{"formula": "gas-phase oxidative addition Ir(C2H4)Cp + Cl2 → Ir(C2H4)CpCl2", "xc": "PW6B95-D3(BJ) on a saddle from the learned potential OrbMol-v2", "remark": "not checked against measurements; DFT didn't confirm this saddle", "electronic energy change from the separated reactants to the transition structure on the singlet potential energy surface [kJ/mol]": -136.7}
{"formula": "the gas-phase silylation NbCp(CO)4 + SiH4 → Nb(SiH3)(CO)4 + CpH", "xc": "PBE0-D3(BJ) on a saddle from the learned potential OrbMol-v2", "remark": "not checked against measurements; DFT didn't confirm this saddle", "electronic energy change from the separated reactants to the transition structure on the singlet potential energy surface [kJ/mol]": 291.8}
{"formula": "vapor-phase conversion of NiCl2 and N2O to NiOCl2 and N2 via oxygen transfer", "xc": "ωB97M-V on a saddle from the learned potential OrbMol-v2", "remark": "not checked against measurements; DFT didn't confirm this saddle; a far lower saddle may exist", "transition-state electronic energy relative to the separated reactants, triplet path [kJ/mol]": 190.7}
{"formula": "the gas-phase ligand exchange VOCl3 + Al(C2H5)3 → VO(C2H5)Cl2 + Al(C2H5)2Cl", "xc": "ωB97M-V on a saddle from the learned potential OrbMol-v2", "remark": "not checked against measurements; DFT didn't confirm this saddle", "zero-point-exclusive TS energy relative to the reactants at infinite separation (S = 0 path, elementary step 2 of 2) [kJ/mol]": -53.2}
{"formula": "Rh(Me-amd)(CO)2 + F → Rh(CH3NC(CH2)NCH3)(CO)2 + HF in the gas phase", "case": "Me-amd: N,N'-dimethylacetamidinate", "xc": "PW6B95-D3(BJ) on a saddle from the learned potential OrbMol-v2", "remark": "not checked against measurements; DFT didn't confirm this saddle", "ΔE_el(TS) vs. isolated reactants for the S = 1/2 path [kJ/mol]": -117.8}
{"formula": "the gas-phase oxidative addition CoCl2 + Si2H6 → Co(SiH3)2Cl2", "xc": "PBE0-D3(BJ) on a saddle from the learned potential OrbMol-v2", "remark": "not checked against measurements; DFT didn't confirm this saddle", "transition-state electronic energy relative to the separated reactants (doublet path, step 2 of 2) [kJ/mol]": 56.8}
{"formula": "gas-phase ligand exchange Rh(EtCp)(CO)2 + Al(CH3)3 → Rh(CH3)(CO)2 + Al(EtCp)(CH3)2", "xc": "PW6B95-D3(BJ) on a saddle from the learned potential OrbMol-v2", "remark": "not checked against measurements; DFT didn't confirm this saddle", "zero-point-exclusive TS energy relative to the reactants at infinite separation (S = 0 path, elementary step 2 of 2) [kJ/mol]": 24.8}
{"formula": "exchange reaction HfI4(g) + Zn(C2H5)2(g) → Hf(C2H5)I3(g) + Zn(C2H5)I(g)", "xc": "ωB97M-V on a saddle from the learned potential OrbMol-v2", "remark": "not checked against measurements; DFT didn't confirm this saddle", "electronic energy change from the separated reactants to the transition structure on the singlet potential energy surface [kJ/mol]": -41.2}
{"formula": "gas-phase ligand exchange Ir(hfac)(CO)2 + Si2H6 → IrH(CO)2 + CF3C(O)CHC(CF3)OSiH2SiH3", "case": "hfac: hexafluoroacetylacetonate", "xc": "PBE0-D3(BJ) on a saddle from the learned potential OrbMol-v2", "remark": "not checked against measurements; DFT didn't confirm this saddle", "zero-point-exclusive TS energy relative to the reactants at infinite separation (S = 0 path, elementary step 2 of 2) [kJ/mol]": 96.7}
{"formula": "gas-phase conversion of W(NH2)Br4 to W(NH2)2Br3 via protonolysis by NH3 with release of HBr", "xc": "ωB97M-V on a saddle from the learned potential OrbMol-v2", "remark": "not checked against measurements; DFT didn't confirm this saddle; strong spin-orbit coupling is left out", "ΔE_el(TS) vs. isolated reactants for the S = 1/2 path [kJ/mol]": 28.1}
{"formula": "gas-phase ligand exchange MgCp2 + Al(CH3)3 → Mg(CH3)Cp + Al(CH3)2Cp", "xc": "r2SCAN-D4 on a saddle from the learned potential OrbMol-v2", "remark": "not checked against measurements; DFT didn't confirm this saddle", "zero-point-exclusive TS energy relative to the reactants at infinite separation (S = 0 path, elementary step 1 of 2) [kJ/mol]": -14.8}
{"formula": "RhCl3 + Si2Cl6 → Rh(SiCl3)Cl2 + SiCl4 (silylation, gas phase)", "xc": "PW6B95-D3(BJ) on a saddle from the learned potential OrbMol-v2", "remark": "not checked against measurements; DFT didn't confirm this saddle; a ground state's spin is unsure", "electronic energy change from the separated reactants to the transition structure on the singlet potential energy surface [kJ/mol]": 60.6}
{"formula": "gas-phase oxidative addition of GeH4 to Ru(CH2CHCHCH2)(CO)2 to form RuH(CH2CHCHCH2)(GeH3)(CO)2", "xc": "PBE0-D3(BJ) on a saddle from the learned potential OrbMol-v2", "remark": "not checked against measurements; DFT didn't confirm this saddle", "electronic energy change from the separated reactants to the transition structure on the singlet potential energy surface [kJ/mol]": 41.4}
{"formula": "formation of [Cu(SiH2Cl)(acac)Cl] from [Cu(acac)] and SiH2Cl2 by gas-phase oxidative addition", "case": "acac: acetylacetonate", "xc": "PBE0-D3(BJ) on a saddle from the learned potential OrbMol-v2", "remark": "not checked against measurements; DFT didn't confirm this saddle", "transition-state electronic energy relative to the separated reactants, triplet path [kJ/mol]": 127.8}
{"formula": "gas-phase abstraction Pt(MeCp)(CH3)3 + Br → Pt(MeCp)(CH2)(CH3)2 + HBr", "xc": "PW6B95-D3(BJ) on a saddle from the learned potential OrbMol-v2", "remark": "not checked against measurements; DFT didn't confirm this saddle", "ΔE_el(TS) vs. isolated reactants for the S = 1/2 path [kJ/mol]": -3.5}